First-principles data

polar orthorhombic (Pca21) ZrO2 with Mg on 3.12% of the cation sites and compensating vacancies on 1.56% of the O sites, (001) film at -3% biaxial strain, one quasi-random Zr31MgO63 cell, single domain, axis 1 the long one and 3 along the polarization as counted from fluorite / r2SCAN+rVV10 (remark: not checked against measurements) / piezoelectric coefficient e31 -0.21 C/m² / piezoelectric coefficient e32 -2.23 C/m² / piezoelectric coefficient e15 0.05 C/m² / piezoelectric coefficient e24 0.93 C/m²
calcium- and silicon-codoped wurtzite AlN, with 16.7% and 16.7% of cation sites occupied, respectively, zero pressure, one Al32Ca8Si8N48 SQS, single-domain state / PBEsol (remark: not checked against measurements) / piezoelectric coefficient e31 -0.61 C/m² / piezoelectric coefficient e15 -0.38 C/m² / effective piezoelectric stress coefficient e31,f of a clamped film -1.04 C/m²